First-principles data

Within transition-state theory on rev-vdW-DF2//r2SCAN+rVV10, the etch step *IrF + *F → IrF2(g) (the Ir is an adatom, and takes F from the terrace) on Ir(111) with a terrace F coverage of 1.0 nm⁻² (1.02 nm² cell) (remark: not checked against measurements; a structure isn't fully relaxed; the products lie above the transition state) is found to have a base-10 logarithm of the rate constant over the barrier, in s⁻¹, at 25 °C of 4.4, a base-10 logarithm of the rate constant over the barrier, in s⁻¹, at 250 °C of 7.9 and a base-10 logarithm of the rate constant over the barrier, in s⁻¹, at 600 °C of 9.8.
Within ωB97M-V//r2SCAN+rVV10, atomic Cl adsorbed on Si(111), with one H on each top Si atom (coverage 0.87 per nm²) (remark: not checked against measurements; a bond of the surface opens) is found to have an adsorbate binding energy Eb (more negative = stronger binding) of -1.38 eV and an Ead referenced to 0.5 Cl2 of -0.13 eV.
The reaction Zr(NMe2)4 → Zr(NMe2)3* + NMe2* (Zr(NMe2)4 = tetrakis(dimethylamido)zirconium) at a full inhibitor layer of bis(dimethylamino)dimethylsilane (bound by SiMe2(NMe2)2 + H* → SiC4H12N* + C2H7N; 2.3 per nm²) on hydroxylated monoclinic ZrO2(-111) with 4.5 bridging OH nm⁻² (1.33 nm² cell) was studied in r2SCAN+rVV10 (remark: not checked against measurements; from a constrained structure, not a true saddle; the reference layer relaxed to a lower form), where its transition-state energy relative to the separated reactants equals 4.62 eV, its activation barrier from the adsorbed state equals 5.24 eV and its ΔE‡ shift of the TS level by the inhibitor (inhibited − uninhibited, best site on each) equals 6.26 eV.
Within hybrid DFT (HSE06), interstitial Ge in zinc-blende SiGe in F-43m (an ordered alloy, net spin 1 μB at charge +1 and 0 μB at charge 0, in a metastable form at charge +1) (remark: one charge is never the lowest (negative U); the same atoms are lower as another defect; such energies were too low in their lab check) is found to have a vertical optical emission energy, conduction band to defect, charge +1 before capture of 0.54 eV and a vertical photoionization energy for hole emission from charge state +1 of 0.55 eV.
Within RPBE//rev-vdW-DF2, *SiH2I2 → *SiHI2 + *H on the Co/Si-terminated CoSi(100) facet (remark: an adsorbate has partly split; it probably has a faster way to split; an earlier saddle may be higher) is found to have a reaction barrier measured from the adsorbed reactant of 0.61 eV.
Within rev-vdW-DF2, an atomic H adsorbate on the Al termination of RuAl(100) after preadsorption of CH3 to a surface density of 5.6 per nm² (1.07 nm² cell) is found to have an adsorbate net charge from Bader charge analysis of -0.38 e, a work function change upon adsorption, ΔΦ of -0.04 eV and a highest harmonic vibrational frequency of the adsorbate of 1776 cm⁻¹.
the gas-phase protonolysis TS for Al(CH3)2Cl + N2H4 → Al(NH2NH)(CH3)Cl + CH4 (singlet path) was studied in ωB97X-D3(BJ), where its magnitude of the imaginary vibrational frequency equals 1483 cm⁻¹, its r_Al–H (extra reactant–reactant bond) equals 1.77 Å, its Mayer bond order of the extra aluminum–hydrogen bond connecting the two reactant fragments equals 0.19 and its Hirshfeld group charge Q of the atoms originating from the first reactant equals -0.05 e.
Within DFT (r2SCAN), a free-standing 0.43 nm diameter [110] nanowire of TaAs in I41md (4 atoms per repeat, as Ta2As2, 300 K, current along the wire) (remark: not checked against measurements; magnetic here, unlike the bulk, perhaps spuriously) is found to have a ballistic conductance at E − EF = -0.2 eV of 1.50 G₀, a ballistic conductance at E − EF = -0.1 eV of 1.50 G₀, a ballistic conductance at E − EF = +0.1 eV of 1.86 G₀ and a ballistic conductance at E − EF = +0.2 eV of 2.00 G₀.
A Ga atom (bonded to 4 O; 3.77 Å from the defect) at an O vacancy holding one H (charge +1; as H on metal; the missing O was bonded to 3 Ga; nearest metals Ga at 1.8 Å, Ga at 2.3 Å, Ga at 2.8 Å, Ga at 3.0 Å and Ga at 3.1 Å) in amorphous indium gallium zinc oxide with an atomic ratio of In:Ga:Zn = 1:4:1 was studied in HSE06 on r2SCAN geometries (remark: such values missed their lab check; a learned potential made the glass), where its ⁷¹Ga quadrupolar coupling constant C_Q equals 25.0 MHz.
Within DFT (PBEsol), wurtzite AlN with Sc on 27.1% of the cation sites ((0001) film at +1% biaxial strain, one quasi-random Al35Sc13N48 cell, single domain) (remark: not checked against measurements) is found to have a C11 of 299 GPa, a C12 of 139 GPa, a C13 of 128 GPa, a C33 of 191 GPa and a C44 of 104 GPa.
Within r2SCAN+rVV10, NH2 adsorbed on bare α-MoO3(010) (coverage 0.77 per nm², intact) (remark: not checked against measurements) is found to have an adsorbate binding energy Eb (more negative = stronger binding) of -1.06 eV.
Within scalar-relativistic PBE0, an isolated pair of neutral Na and W atoms (lowest electronic state found, relative to the separate atoms) (remark: not checked against measurements) is found to have a pair potential V(r) at r = 0.25 Å of 7761.2 eV, a pair potential V(r) at r = 0.3 Å of 4950.8 eV, a pair potential V(r) at r = 0.35 Å of 3289.3 eV, a pair potential V(r) at r = 0.4 Å of 2278.4 eV, a pair potential V(r) at r = 0.45 Å of 1627.4 eV and a pair potential V(r) at r = 0.5 Å of 1183.1 eV.
Within rev-vdW-DF2, the band of the antisymmetric N-C stretch of CH3 bonded to N (mixed with the rock of CH3 bonded to N; one mode per cell) at the reacting site after the step O-H* + SiMe3(NMe2) → O-SiMe2(NMe2)* + CH4 on amorphous SiO2 slab bearing 4.1 OH per square nanometer of surface (1.5 nm² cell) (remark: one small patch, and a learned potential made the glass; the product may have lower forms) is found to have an average bond length for the stretching mode of 1.479 Å.
alpha-titanium silicon carbide was studied in DFT (r2SCAN) (remark: not checked against measurements), where its combined area of the spin-up and spin-down Fermi surfaces equals 20.4 Å⁻², its vF (Fermi-surface average) equals 5.65 ×10⁵ m/s and its g(EF), electronic density of states per atom at the Fermi level equals 0.361 states/(eV atom).
Within detailed balance with unit sticking on RPBE//rev-vdW-DF2, MoOF2 adsorbed on Mo(321) (remark: the same calculation in rev-vdW-DF2 missed its lab check on binding energies; some starts fell apart, so it may be short-lived) is found to have a log10(k_des/s⁻¹) at 200 °C of -22.4, a log10(k_des/s⁻¹) at 300 °C of -15.2 and a log10(k_des/s⁻¹) at 400 °C of -10.2.
The mean spectrum of 32 random O atoms in amorphous In-Ga oxide (In:Ga = 3:1) (defect-free, 1 eV broadening, energy scale calibrated to ZnO's measured peak) was studied in r2SCAN with half a core hole (remark: not checked against measurements; a learned potential made the glass), where its O K-edge absorption cross section at the 1st of 2 peaks equals 0.96 Mb and its oxygen K-edge photoabsorption cross section at peak 2 of 2 equals 0.88 Mb.